When the reaction C5H7O2* + NH3 → Hacac + NH2* at a full inhibitor layer of acetylacetone (enol) (bound by Hacac → C5H7O2* + ½ H2; 2.5 per nm²) on clean ruthenium (0001) surface (in-plane cell area 1.57 nm², pressure of the gas 10 Pa) is calculated with transition-state theory on optB88-vdW//r2SCAN+rVV10 (remark: r2SCAN+rVV10 missed its lab check on layers' densities and losses; a higher saddle may lie on the way), the Arrhenius Ea of the reaction from the adsorbed state at 250 °C is 1.12 eV, the log10 k_fwd (k_fwd in s⁻¹, adsorbed reactant) at 250 °C is 2.9, the lg(k_rev/s⁻¹), T = 250 °C is 6.5 and the log10 of the reaction probability per surface collision at 250 °C is -9.4.
We ran transition-state theory on optB88-vdW//r2SCAN+rVV10 on the reaction MeSH → SMe* + H* (by S-H scission, opening one of the surface's Si-O bonds; MeSH = methanethiol) on SiOCH model surface of methylated a-SiO₂ (2.8 Si-CH₃/nm², 1.4 OH/nm²) (in-plane cell area 1.45 nm², pressure of the gas 10 Pa) (remark: r2SCAN+rVV10 missed its lab check on sticking probabilities; one patch of a glass that a learned potential made; the slab may have a lower form) and found that its Arrhenius Ea of the reaction from the adsorbed state at 250 °C is 1.45 eV, its log10 k_fwd (k_fwd in s⁻¹, adsorbed reactant) at 250 °C is -2.5, its lg(k_rev/s⁻¹), T = 250 °C is 3.9 and its log10(r_fwd / s⁻¹) per site at 250 °C, reverse reaction neglected is -8.3.
When the reaction [C4H10O3P]* + Mo(CO)6 → [C4H10O3P]Mo(CO)5* + CO at a full inhibitor layer of butylphosphonic acid (bound by BuPO3H2 + OH* → PC4H10O3* + H2O; 5.4 per nm²) on a-Al₂O₃ (7.2 OH/nm²) (in-plane cell area 1.11 nm², pressure of the gas 10 Pa) is calculated with transition-state theory on ωB97M-V//r2SCAN+rVV10 (remark: not checked against measurements; a higher saddle may lie on the way; from a constrained structure, not a true saddle; one patch of a glass that a learned potential made; the constraint may raise the top; the reference layer relaxed to a lower form; the slab has a lower form; with estimated vibrations), the Arrhenius Ea of the reaction from the adsorbed state at 250 °C is 2.24 eV, the log10 k_fwd (k_fwd in s⁻¹, adsorbed reactant) at 250 °C is -9.3 and the log10 of the reaction probability per surface collision at 250 °C is -21.8.
We ran transition-state theory on optB88-vdW//r2SCAN+rVV10 on the reaction Mo(MeCp)(CO)2(NO) → O* + C8H7MoNO2* (Mo(MeCp)(CO)2(NO) = dicarbonyl(methylcyclopentadienyl)(nitrosyl)molybdenum) at a full inhibitor layer of acetylacetone (enol) (bound by Hacac → C5H7O2* + ½ H2; 3.4 per nm²) on bare TiN(100) (1.78 nm² cell, gas at 10 Pa) (remark: not checked against measurements; its electronic state is in doubt; with estimated vibrations) and found that its Arrhenius Ea of the reaction from the adsorbed state at 250 °C is 1.77 eV and its log10 k_fwd (k_fwd in s⁻¹, adsorbed reactant) at 250 °C is -6.6.